Calculated properties

HSEsol run on monoclinic bismuth antimonide (space group P2_1/m, #11), (010) surface, 6.7-Å-thick slab finished: calculated energy gap = 0.5 eV
PBE run on monoclinic SnSi5Ge5C (space group Pm, #6) finished: density of states N(E) averaged over approximately E_F ± 0.4 eV = 0.117 states/eV per atom